Calculated properties

Formula & Symmetry & System & Functional & Remark & Result \\
\hline
interstitial oxygen near the interface between amorphous Al$_2$O$_3$ and monolayer MoS$_2$ & - & interface 1, 2.1 Å into a-Al$_2$O$_3$, bonds to 1 Al + 1 O (q = +2) and to 2 Al + 1 H (q = -2) & r2SCAN+rVV10 & one site in one model; the glass itself may hold the carrier; the defect moves or rebonds away from this site; the same calculation in HSE06 missed its lab check & E$_t$ − E$_V$ (0/-2, ML MoS$_2$) 0.71 eV \\
SiO$_2$(101) (α-cristobalite, 4.9 single silanols/nm²) & - & band of the bend of OH bonded to Si (2 modes per cell) at the reacting site before the step Y-O-H* + HfCl4 → Y-O-HfCl3* + HCl (earlier: YCp3 binds at O-H and loses Cp as CpH, then H2O replaces the grafted group's Cp with OH, releasing CpH (twice)), cell area 1.6 nm² & DFT (PBEsol) & such values missed their lab check in r2SCAN+rVV10; one OH had gained or lost an atom beforehand, which the equation doesn't show & intensity-weighted mean harmonic frequency 1014 cm^-1 \\
B1 MgO & - & Zr on the Mg site, total magnetic moment 1 μB for q = +1 and 2 μB for q = 0 & HSE06 hybrid DFT & - & offset ΔQ of the potential energy curve minima for charge states +1 and 0 1.11 amu^½ Å; maximum displacement of any atom between the q = +1 and q = 0 geometries 0.11 Å \\
bare Ge(100) p(2×2) surface with tilted dimers & - & F atom (in F4W; bonded to W; F-W 1.93 Å; one of 2 alike) of the adsorbed product of the step WF5* → WF4* + F* (earlier: WF6 dissociates at its bond to F), adsorbate coverage of 0.78 per nm² & r2SCAN on r2SCAN+rVV10 geometries & the product may have lower forms & F Bader charge (ground state) -0.67 e \\
tetragonal ZrSiO$_4$ & #141 & Ba on the Si site & G₀W₀@r2SCAN + r2SCAN relaxation energies & the host's gap may be too narrow; the carriers probably lie mostly on the host's atoms; not converged with the cell's size; not checked against measurements & (1+/0) level relative to the valence band maximum 1.37 eV \\
In-Ga-Zn oxide (amorphous, 3:2:1 metal atomic ratio) & - & In atom (bonded to 5 O; to 6 O without the defect; 3.79 Å from the defect) at an O vacancy holding one H (charge -1; as H on metal; the missing O was bonded to 4 In; nearest metals In at 1.9 Å, In at 2.1 Å, In at 2.4 Å, In at 2.9 Å and Ga at 3.5 Å) & HSE06 on r2SCAN geometries & such values missed their lab check, which had only other elements; a learned potential made the glass; it may ionize in a larger cell; metals trap two of the electrons, and in HSE06 such forms are almost never as stable as charge +1 & ¹¹⁵In nuclear quadrupole coupling constant (C_Q) 320 MHz \\
gas-phase ion-pair formation e⁻ + CoCp(NCMe) → Co(NCMe)⁺ + Cp⁻ + e⁻ & - & NCMe: acetonitrile & r2SCAN-D4//ωB97X-D3(BJ) & not checked against measurements; a ground state's spin is unsure & thermochemical threshold E$_{th}$(0 K) 8.18 eV \\
reaction SiH3CH3* → CH3* + SiH3* on Ni-terminated δ-Ni2Si(100) (axes b < a < c) precovered with 5.7 CO per nm² & - & surface cell area 1.05 nm² & RPBE//rev-vdW-DF2 & not checked against measurements; the layer rearranges into a higher form than its reference, and a lower one may exist & reaction energy with each species adsorbed separately 0.63 eV \\
missing W atom near the interface between an amorphous Al$_2$O$_3$ overlayer and monolayer WSe$_2$ & - & 3.2 Å inside the 1L-WSe$_2$ from interface 2, site with 6 bonds to Se & HSE06+D3(BJ) & one site in one model; the carrier is trapped on other atoms nearby; this method missed its lab check & frozen-geometry 0 → -1 transition level above the valence-band top of monolayer WSe$_2$ 0.71 eV; E$_{relax}$ after vertical transition (0 → -1) 0.20 eV; frozen-geometry -1 → 0 transition level above the valence-band top of monolayer WSe$_2$ 0.31 eV; E$_{relax}$ after vertical transition (-1 → 0) 0.20 eV; total mass-weighted displacement, 0/-1 3.0 amu^½ Å \\
inward diffusion of C at the Co/Si-terminated CoSi(100) surface & - & 1.3 C atoms/nm², from its most stable site up to 2.15 Å deep to that 2.15 to 4.3 Å deep & rev-vdW-DF2 & not checked against measurements; not the effective barrier, as the route passes a lower minimum that would trap the atom & energy of the saddle point relative to the starting site, without zero-point energy 1.87 eV \\
O vacancy in the near-interface region of amorphous SiO$_2$ on a single MoS$_2$ layer & - & at a depth of 7.3 Å in amorphous SiO$_2$ from interface 2, 2-fold coordinated by Si & HISS & one site in one model; one charge is only metastable; the same calculation in HSE06 missed its lab check & E$_t$ − E$_V$ (+1/0, ML MoS$_2$) -1.00 eV \\
In-Ga-Zn oxide (amorphous, 5:1:6 metal atomic ratio) & - & O atom (bonded to 3 In at 2.01 to 2.07 Å), non-defective cell, melt-quench realization 5 & LAK on r2SCAN geometries & such values missed their lab check; a learned potential made the glass & ¹⁷O quadrupolar coupling constant C_Q 4.68 MHz \\
zincite (ZnO) & - & S on the O site adjacent to Ag on the Zn site, charge 0, spin 1/2, about C3v symmetry, nucleus: Ag with 3 O at 2.19 to 2.21 Å and 1 S at 2.32 Å, part of the defect and with the most spin & PBEsol on HSE06 geometries & - & N↑ − N↓ in the atom's Voronoi cell 0.298 electrons \\
saddle point for the gas-phase MoBr$_4$ + N$_2$H$_4$ → Mo(NH$_2$NH)Br$_3$ + HBr protonolysis reaction & - & reaction path with spin multiplicity 3 & ωB97X-D3(BJ) & - & absolute value of the imaginary frequency 282 cm^-1; total Hirshfeld charge of the reactant 1 fragment -0.20 e; spin density summed over the first reactant's atoms 1.95 \\
cubic ordered Mg$_{0.25}$Zn$_{0.75}$Se & #215 & Ir on the Mg site, atomically ordered alloy, each species in equilibrium with its pure elemental phase & r2SCAN with HSE06 band edges & not checked against measurements & energy of defect formation with the Fermi level at the gap centre 4.70 eV; q minimizing the formation energy E$_f$(q) at E$_F$ = E$_g$/2 above the VBM 0.00 e \\
SiCl$_3$CH$_2$CHCH$_2$_ad → CH$_2$CHCH$_2$_ad + SiCl$_3$_ad on NiSi(010) (Ni/Si-term., b < a < c) & - & - & rev-vdW-DF2 & not checked against measurements & reaction energy with each species adsorbed separately -0.22 eV \\
amorphous Ga-Zn oxide (Ga:Zn = 1:1) & - & O atom (bonded to 2 Ga and 2 Zn; 3.71 Å from the defect) at interstitial H (charge -1; as H on metal; nearest metals Ga at 1.6 Å, Zn at 2.2 Å, Ga at 2.5 Å, Zn at 2.9 Å and Zn at 3.0 Å) & r2SCAN meta-GGA & such values missed their lab check; a learned potential made the glass; usually not the lowest form at this charge & ¹⁷O quadrupolar coupling constant C_Q 3.47 MHz; asymmetry η$_Q$ of the quadrupole coupling tensor 0.82 \\
substitutional hafnium on an tantalum site in a-TaC & - & average over sites & PBEsol on r2SCAN geometries & not checked against measurements; a learned potential made the glass & site-substitution energy against elemental bulk Hf and Ta -0.56 eV \\
Ti5Si3 & P63/mcm & added Ga atom, having taken the site of one Si, which it pushed off & r2SCAN meta-GGA & - & μ(Ga) 0 μ_B; trace of the relaxation volume tensor 15.5 Å³; nearest Ga–Ti separation 2.62 Å; nearest Ga–Si separation 3.00 Å \\
SiHCl$_3$ on PF$_3$-covered, Si-terminated Mo$_3$Si(110) (PF$_3$ coverage 3.7 nm⁻²) & - & surface cell area 1.35 nm² & rev-vdW-DF2 & - & net QTAIM charge on the adsorbate 0.01 e; work function change upon adsorption, ΔΦ -0.04 eV; harmonic ν$_{max}$ of the adsorbate 2093 cm^-1 \\
Ru atom inserted into amorphous MgAl$_2$O$_4$ & - & charge state +3, averaged over the lowest-energy site in each cell & r2SCAN meta-GGA & this method missed its lab check; a learned potential made the glass & shortest interatomic distance from Ru 1.97 Å \\
wurtzite GaN & #186 & W on the Ga site, charge +1, spin 1, about C3v symmetry, nucleus: Ga with 4 N at 1.93 to 1.99 Å, 3.16 Å from the atom with the most spin, mean of 3 alike & r2SCAN on HSE06 geometries & the isotropic part lacks core polarization; in a test radical the isotropic part was over 25% off the all-electron value & isotropic hyperfine parameter a(⁶⁹Ga) 75.4 MHz; Ga-69 dipolar hyperfine constant A$_{dip}$ (A∥ = A$_{iso}$ + 2A_dip) 2.86 MHz \\
Ga7AlAs8 & F-43m & Ba on Al's site, an ordered alloy & r2SCAN meta-GGA & - & barium Bader net charge at a total defect charge of +1 1.27 e; barium Bader net charge at a total defect charge of -1 1.27 e \\
bilayer of GaSe-type Ga2SeTe (Se-Ga-Ga-Te from the bottom) on GaSe-type Ga2SeTe (Te-Ga-Ga-Se from the bottom) in AbbA AbbA stacking & - & anion positions in capital letters, lowest atomic plane first & r2SCAN+rVV10 & not checked against measurements & relative energy with respect to AbbA BccB stacking 80.30 meV per unit cell; interlayer distance between facing atomic planes 3.994 Å \\
otherwise H-passivated C(111) diamond surface & - & reaction H2O(g) → OH* + H* (dissociative adsorption) at two neighbouring top atoms (bare C and bare C), 0.88 nm² surface cell & transition-state theory on HSE06-D3(BJ)//r2SCAN+rVV10 & r2SCAN+rVV10 missed its lab check on barriers; a spin crossing wasn't calculated; a structure isn't fully relaxed; its electronic state is in doubt & base-10 logarithm of the per-site rate (s⁻¹, per free site) of barrier crossing from the gas at 1 Torr and 700 °C 1.2; base-10 logarithm of the per-site rate (s⁻¹, per free site) of barrier crossing from the gas at 1 Torr and 900 °C 1.7; base-10 logarithm of the per-site rate (s⁻¹, per free site) of barrier crossing from the gas at 1 Torr and 1100 °C 2.0 \\
substitutional N on an O site near the amorphous SiO$_2$/amorphous InGaZnO$_4$ interface & - & 2.5 Å into the amorphous InGaZnO4 from interface 1, at a site bonded to 1 Ga + 1 In + 1 Zn, Fermi level at the VBM of amorphous InGaZnO4, against N2 molecules and O2 molecules & HSE06 hybrid DFT & one site in one model; a nearby site is lower; a lower state of another sort isn't counted; includes a wider rearrangement of the stack; not converged with the cell's size; an unsure charge correction; not checked against measurements & formation energy for a defect charge of +4 -2.33 eV \\
the reaction Si2H6* → SiH3SiH2* + H* on Si-terminated IrSi(011) (axes b < a < c) precovered with 2.5 CH2CHCH2 per nm² & - & 1.57 nm² cell & harmonic transition-state theory on rev-vdW-DF2 & this method missed its lab check on clean surfaces' barriers; it may split as it lands; the saddle has no imaginary mode on a rigid slab; the saddle is mainly another motion than the bond's breaking & 200 °C forward rate constant, log10(k/s⁻¹) 9.8; 300 °C forward rate constant, log10(k/s⁻¹) 10.1; 400 °C forward rate constant, log10(k/s⁻¹) 10.3 \\
wurtzite BeO & #186 & Au interstitial & DD-RSH-CAM & a lower state may be missing; spin-orbit coupling matters here, and is left out; the carriers may be the host's own; less sure for a partly filled d or f shell; the host's gap may be too wide; the guest may have taken a host atom's site; this method missed its lab check & (1+/1-) level relative to the valence band maximum 7.35 eV; (1+/1-) level's depth below the conduction band minimum 4.32 eV \\
alpha-Al$_2$O$_3$ & - & Zn on the Al site adjacent to C on the O site, charge +2, spin 1/2, about C1 symmetry, nucleus: Zn with 3 O at 1.85 to 2.13 Å and 1 C at 2.11 Å, part of the defect, 2.11 Å from the atom with the most spin & HSE06 hybrid DFT & the isotropic part lacks core polarization & principal component of A(⁶⁷Zn) with the smallest absolute value 42.2 MHz; ⁶⁷Zn HFC tensor eigenvalue of intermediate magnitude 44.1 MHz; ⁶⁷Zn A-tensor principal value (largest by magnitude) 57.8 MHz \\
anatase TiO$_2$ & - & Ge on the Ti site, total magnetic moment 1 μB for q = +1 and 0 μB for q = 0 & HISS + one-dimensional multiphonon theory with HSE06 coupling & other routes probably dominate; such values missed their lab check badly, and real capture can be far faster & direct multiphonon-emission cross section for conduction-band electron capture at 300 K, q = +1 7e-21 cm² \\
B1 PbS & - & Au on the Pb site & DD-RSH-CAM & this method missed its lab check & highest stable charge q 0.00 e; lower limit of the stable charge states -1 e \\
lanthanum-doped ZrO$_2$ in the polar Pca2_1 phase, La on 6.25% of cation sites with compensating V_O on 1.56% of O sites & - & -2% biaxially strained (001) film, disorder represented by a single Zr$_{30}$La$_2$O$_{63}$ SQS, concerted polarization flip via Pbcm as the oxygens pass between cations from one side of their plane to the other & DFT (PBEsol) & not checked against measurements & transition-state energy for polarization switching, relative to the initial polar state 118.1 meV per formula unit; energy of the switched state relative to the initial state, with the dopant sites unchanged 4.1 meV per formula unit; half the switched polarization along c 64.7 μC cm⁻² \\